pristine Cu(111), ordered monolayer of the phosphonic acid C18H39O3P (R-PO(OH)2 → RPO3* + H2, R = octadecyl), Γ = 3.64 molecules nm⁻², 1/cell | optB88-vdW on rev-vdW-DF2 geometries (remark: this kind of calculation missed its lab check; such changes were mostly too negative; noisy by about 0.05 eV) | work function shift ΔΦ on coating: -0.75 eV
hydroxyl-terminated α-Al2O3(0001) (bridging OH, 15.3 nm⁻²), ordered monolayer of the silanetriol C6H8O3Si (O-H* + R-Si(OH)3 → O-Si(OH)2R* + H2O, R = phenyl), Γ = 5.11 molecules nm⁻², 2/cell | optB88-vdW on rev-vdW-DF2 geometries (remark: this kind of calculation missed its lab check; such changes were mostly too negative; the silanes aren't cross-linked) | vacuum level shift ΔE_vac on coating, excluding band bending: 1.15 eV
bare Ru(0001), ordered monolayer of the thiol C4H10S (R-SH → RS* + ½ H2, R = butyl), 3.97 molecules per nm², 1 per cell | rev-vdW-DF2 (remark: this kind of calculation missed its lab check; such changes were mostly too negative) | work function shift ΔΦ on coating: -1.54 eV
pristine W(110), ordered monolayer of the thiol C12H26S (R-SH → RS* + ½ H2, R = dodecyl), Γ = 3.54 molecules nm⁻², 1/cell | BEEF-vdW on rev-vdW-DF2 geometries (remark: this kind of calculation missed its lab check; such changes were mostly too negative) | work function shift ΔΦ on coating: -1.67 eV
pristine Au(111), ordered monolayer of the alkyne C20H38 (R-C≡CH → RCC* + ½ H2, R = octadecyl), Γ = 4.58 molecules nm⁻², 1/cell | rev-vdW-DF2 (remark: this kind of calculation missed its lab check; such changes were mostly too negative; without the herringbone reconstruction) | work function shift ΔΦ on coating: -2.19 eV
pristine Ag(111), ordered monolayer of the thiol C8H18S (R-SH → RS* + ½ H2, R = octyl), Γ = 3.97 molecules nm⁻², 2/cell | optB88-vdW on rev-vdW-DF2 geometries (remark: this kind of calculation missed its lab check; without the metal adatoms that real thiolates bind; such changes were mostly too negative; noisy by about 0.05 eV) | work function shift ΔΦ on coating: -0.72 eV
clean TiO2 anatase (101), ordered monolayer of the carboxylic acid C7H6O2 (R-COOH → RCOO* + H*, R = phenyl, H* on a surface anion), Γ = 3.45 molecules nm⁻², 2/cell | optB88-vdW on rev-vdW-DF2 geometries (remark: this kind of calculation missed its lab check; such changes were mostly too negative) | vacuum level shift ΔE_vac on coating, excluding band bending: -1.54 eV
bare monoclinic HfO2(-111), ordered monolayer of the sulfonic acid C8H18O3S (R-SO3H → RSO3* + H*, R = octyl, H* on a surface anion), 4.58 molecules per nm², 2 per cell | r2SCAN+rVV10 on rev-vdW-DF2 geometries (remark: this kind of calculation missed its lab check; such changes were mostly too negative) | vacuum level shift ΔE_vac on coating, excluding band bending: -0.61 eV
pristine Mo(110), ordered monolayer of the phosphonic acid C12H27O3P (R-PO(OH)2 → RPO3* + H2, R = dodecyl), Γ = 3.58 molecules nm⁻², 1/cell | r2SCAN+rVV10 on rev-vdW-DF2 geometries (remark: this kind of calculation missed its lab check; such changes were mostly too negative) | work function shift ΔΦ on coating: -1.93 eV
pristine Rh(111), ordered monolayer of the phosphonic acid C12H27O3P (R-PO(OH)2 → RPO3H* + ½ H2, R = dodecyl), Γ = 4.02 molecules nm⁻², 1/cell | rev-vdW-DF2 (remark: this kind of calculation missed its lab check; such changes were mostly too negative) | work function shift ΔΦ on coating: -1.88 eV
pristine m-WO3(001), ordered monolayer of the amine C18H39N (R-NH2 → RNH2*, R = octadecyl), Γ = 1.84 molecules nm⁻², 1/cell | optB88-vdW on rev-vdW-DF2 geometries (remark: this kind of calculation missed its lab check; such changes were mostly too negative) | vacuum level shift ΔE_vac on coating, excluding band bending: -1.28 eV
pristine Ir(111), ordered monolayer of the thiol C12H26S (R-SH → RS* + ½ H2, R = dodecyl), Γ = 4.49 molecules nm⁻², 2/cell | r2SCAN+rVV10 on rev-vdW-DF2 geometries (remark: this kind of calculation missed its lab check; such changes were mostly too negative) | work function shift ΔΦ on coating: -2.10 eV
bare Cu2O(111) surface, ordered monolayer of the alcohol C8H18O (R-OH → RO* + H*, R = octyl, H* on a surface anion), Γ = 3.23 molecules nm⁻², 1/cell | BEEF-vdW on rev-vdW-DF2 geometries (remark: this kind of calculation missed its lab check; such changes were mostly too negative; a non-stoichiometric surface may be more stable; protons moved, so the layer isn't quite the equation's product; includes a rearrangement of the surface) | vacuum level shift ΔE_vac on coating, excluding band bending: -1.86 eV
bare wurtzite ZnO(10-10), ordered monolayer of the phosphonic acid C12H27O3P (R-PO(OH)2 → RPO3H* + H*, R = dodecyl, H* on a surface anion), Γ = 2.39 molecules nm⁻², 2/cell | r2SCAN+rVV10 on rev-vdW-DF2 geometries (remark: this kind of calculation missed its lab check; such changes were mostly too negative) | vacuum level shift ΔE_vac on coating, excluding band bending: -0.39 eV
pristine Co(0001), ordered monolayer of the phosphonic acid C2H7O3P (R-PO(OH)2 → RPO3H* + ½ H2, R = ethyl), Γ = 3.17 molecules nm⁻², 1/cell | BEEF-vdW on rev-vdW-DF2 geometries (remark: this kind of calculation missed its lab check; such changes were mostly too negative) | work function shift ΔΦ on coating: -1.36 eV